Simulation summary

## Pd3PtAl3Ge (space group R3, no. 146), biaxial ε_∥ = +1.6%, (0001) plane
PET-OMAD-S (machine-learned potential) results
energy relative to the unstrained cell: 5.410 meV/atom
mean in-plane stress, positive in tension: 3.684 GPa

## MgHgS2 (space group R3m, no. 160), +3% (0001) biaxial strain, out-of-plane dimension fixed
DFT (LDA) results
energy relative to the unstrained cell: 17.55 meV/atom
mean in-plane stress, positive in tension: 3.986 GPa

## Ta3Ru2 (space group P4/mmm, no. 123), biaxial ε_∥ = +0.5%, (100) plane
PET-MAD-S 1.6 (machine-learned potential) results
energy relative to the unstrained cell: 0.493 meV/atom
mean in-plane stress, positive in tension: 0.931 GPa

## MgCd3Zn2Te6 (space group P3m1, no. 156), biaxial ε_∥ = +1%, (0001) plane
DFT-PBEsol results
energy relative to the unstrained cell: 1.425 meV/atom
mean in-plane stress, positive in tension: 0.768 GPa